{"formula": "cubic SrO(100)/tetragonal ZrO2(001) heterojunction, fit 2", "xc": "r2SCAN+rVV10 with HSE06 band edges", "VBM of SrO relative to ZrO2 [eV]": 2.40, "CBM of SrO relative to ZrO2 [eV]": 1.48}
{"formula": "I4/mmm Y2BiO2(001) on P42/mnm SnO2(100)", "xc": "r2SCAN+rVV10", "remark": "this method failed a lab check: work of separation", "interface separation energy [J m-2]": 3.09}
{"formula": "I41/a BaWO4(001) on P21/c Ca3WO6(001)", "xc": "r2SCAN+rVV10", "interface separation energy [J m-2]": 1.42, "minimum atom–atom distance between film and substrate [angstrom]": 2.09, "interface dipole barrier [eV]": 1.77}
{"formula": "cubic SrF2(111)/trigonal Pr2O3(0001) junction", "xc": "r2SCAN+rVV10", "interface separation energy [J m-2]": 1.32, "minimum atom–atom distance between film and substrate [angstrom]": 2.45, "interface dipole barrier [eV]": 0.0649}
{"formula": "P4/nmm LaOF(001) on F-43m SiGe(110), fit 2", "xc": "r2SCAN+rVV10 with HSE06 band edges", "VBM of LaOF relative to SiGe [eV]": -3.04, "CBM of LaOF relative to SiGe [eV]": 2.34}
{"formula": "tetragonal In(101)/hexagonal GaN(0001)A junction, fit 3", "xc": "r2SCAN+rVV10", "minimum atom–atom distance between film and substrate [angstrom]": 2.17}
{"formula": "rhombohedral CdCl2(0001)/cubic GaN(110) heterojunction, fit 4", "xc": "r2SCAN+rVV10 with HSE06 band edges", "VBM of CdCl2 relative to GaN [eV]": -2.61, "CBM of CdCl2 relative to GaN [eV]": -0.755}
{"formula": "orthorhombic CaTiO3(010)/tetragonal ZnGa2S4(100) heterojunction", "xc": "r2SCAN+rVV10 with HSE06 band edges", "VBM of CaTiO3 relative to ZnGa2S4 [eV]": 2.12, "CBM of CaTiO3 relative to ZnGa2S4 [eV]": 2.47}